| formula | system | method | remark | electron barrier [eV] | hole barrier [eV] |
|---|---|---|---|---|---|
| film of Zn on GaP(110) | - | r²SCAN with HSE06 band edges | this method failed a lab check: a barrier's change between two contacts on one III–V crystal; this method failed a lab check: a barrier's change between two nitrides or other such compounds on Si or Ge | 1.42 | 0.82 |
| film of TiSi on Si(001), with segregated Mo | - | r²SCAN with HSE06 band edges | this method failed its lab check | 0.45 | 0.67 |
| film of Cd on diamond(111) | - | r²SCAN with HSE06 band edges | this method failed its lab check | 3.94 | 1.36 |
| body-centered cubic Nb(110) on a trigonal Si3N4(10-10) substrate | - | r²SCAN+rVV10 with HSE06 band edges | this method failed a lab check: a barrier's change between two metals on one substrate | 3.66 | 2.48 |
| Al in place of Ge at the interface of NiGe(101) on Ge(111) | 1.79×10¹⁴ per cm² | HSE | an idealized interface; the same calculation in r2SCAN failed its lab check | 0.51 | 0.24 |
| film of Al on H-terminated diamond(001) | - | r²SCAN with HSE06 band edges | this method failed its lab check | 4.92 | 0.38 |
| YCo2 on 4H-SiC(0001) | - | r²SCAN with HSE06 band edges | this method failed its lab check | 0.89 | 2.24 |
| fcc Co(100) on an α-B6O(01-12) substrate | - | r²SCAN+rVV10 with HSE06 band edges | this method failed a lab check: a barrier's change between two metals on one substrate | 1.22 | 1.58 |